MS-B86bl predicts that NbHf2Sb in P4/mmm has a density of states within about 0.2 eV of the Fermi level of 0.623 states/eV per atom and a mean Fermi velocity of 4.292 10⁵ m/s.